Simulation summary

Within r²SCAN+rVV10, the etch step *Ta + *OH + HCl(g) → *Ta-Cl + H2O(g) (HCl turning OH into H2O) on amorphous Ta2O5 (4.7 OH/nm²) (surface unit cell of 1.27 nm²) (remark: one patch of a glass that a learned potential made; the surface is metastable, as it has a lower form) is found to have a zero-point correction to the adsorption energy before reaction of 0.05 eV and a zero-point energy correction to the reaction energy, from separated reactants to separated products of 0.10 eV.
Within r²SCAN+rVV10, the reaction Ga(C2H5)3(g) → Ga(C2H5)2* + C2H5* (dissociative adsorption; Ga(C2H5)2 goes to the P atom and C2H5 to the Ga atom) at two bonded surface atoms (bare Ga and bare P) on adsorbate-free GaP(110) (1.25 nm² surface cell) is found to have a zero-point energy correction to the adsorption energy before reaction of 0.00 eV and a ΔZPE_rxn (separated reactants → product) of 0.02 eV.